Calculated properties

1. Nb$_{3}$Ta$_{2}$CN$_{4}$ in I4/mmm, (110)-oriented surface, film thickness 8.8 Å: DFT-PBE N(E) within ~0.2 eV of E$_{F}$ 0.469 states/eV per atom
2. ordered SiAs$_{0.5}$P$_{0.5}$, Ge incorporated on the As sublattice (site 2 of 3) in a sheet, 11.1% Ge substitution: DFT-PBE vacuum work function 5.51 eV
3. zincblende MgSe: HSE06@PBE computed energy gap 3.43 eV; vs experimental value: band gap = 4.0 eV (zincblende)
4. ordered CdTe0.25S0.25Se0.5 in Cm, #8: MACE-MPA-0+D3(BJ) (machine-learned potential) B$_{0}$ 44 GPa
5. AlN in P$\bar{6}$m2: rVV10 cell length a 3.147 angstrom, c 6.002 angstrom, mass per unit volume 2.645 g/cm^3, average nearest-neighbor distance 1.817 angstrom, mean separation ⟨d⟩ between aluminum and its 3 closest neighbors 1.817 angstrom; vs experimental value: AlN (wurtzite, P63mc): density = 3.25 g/cm³ (300 K)
6. AlIn$_{2}$P$_{2}$As in P3m1: DFT-PBE cell length a 4.153 angstrom, c 10.21 angstrom
7. 3R-CuLaO$_{2}$, (11$\bar{2}$0)-oriented surface, film thickness 3.9 Å: DFT-PBE surface energy σ 0.58 J/m2
8. MgMn4O6 in P-1, neutral F interstitial, 33-atom cell: DFT (LDA) computed widest gap in the density of states around E$_{F}$ 0.316 eV, computed HOMO-LUMO energy gap ΔE$_{HL}$ 0.316 eV
9. rhombohedral Sb in R$\bar{3}$m, neutral interstitial B, 32-site supercell: DFT-r2SCAN N(E) within ~0.4 eV of E$_{F}$ 0.292 states/eV per atom
10. 2H-CuScO$_{2}$, (11$\bar{2}$0)-oriented surface, film thickness 4.9 Å: DFT-PBE ionization energy 4.17 eV
11. Sn$_{4}$Pb$_{2}$Se$_{3}$Te$_{3}$ in P2/m: DFT-PBEsol arithmetic mean of the Voigt and Reuss shear moduli 29.23 GPa, aggregate Young's modulus Y (VRH) 73.34 GPa, Poisson's ratio (Voigt–Reuss–Hill average) 0.255, speed of sound (longitudinal, polycrystalline) 3.534 km/s, polycrystalline shear wave velocity 2.027 km/s, Θ$_{D}$ (elastic) 217.3 K
12. Bi$_{2}$Sb$_{4}$Se$_{2}$Te$_{7}$ in Cm, ultrathin sheet, layer number N = 1: PBE+D3(BJ) cleaving energy 0.43 J/m2
13. AlGa$_{2}$AsSb$_{2}$ in Imm2, neutral As-on-Ga antisite defect (next to 4 Sb), 30-site supercell: DFT-PBE mean outward NN displacement Δr around the defect 0.111 angstrom, greatest distance moved by any host atom 0.126 angstrom
14. ordered SnS$_{1.75}$Se$_{0.25}$ in R3m, neutral S self-interstitial, 24-site supercell: DFT-PBE greatest distance moved by any host atom 1.176 angstrom
15. wurtzite InAs, (10$\bar{1}$0)-oriented surface, film thickness 7.5 Å: DFT-PBE ionization energy 4.92 eV; vs experimental value: InAs (F-43m): ionisation energy = 5.42 eV
16. Ge2SiN4 in P21/m, (010) surface, 6.0 Å film: vdW-DF-C09 (remark: doubtful: it includes the strain energy of another functional's geometry) surface energy σ 2.42 J/m2